Q: What does PBEsol give for the lead cadmium sulfide Pb3Cd2S5 [R-3m]?
A: The volume is 23.1 Å³ per atom.

Task: estimate the PBEsol result for Sn2GeSi [R3m] (+3% isotropic strain within the (0001) plane).
Answer: volume 28.9 Å³ per atom

Q: What does vdW-DF2 give for SbGaO2S [P4mm]?
A: The volume is 17.3 Å³ per atom.

Task: estimate the r2SCAN result for the indium aluminum selenide InAlSe2 [Cm].
Answer: volume 27.7 Å³ per atom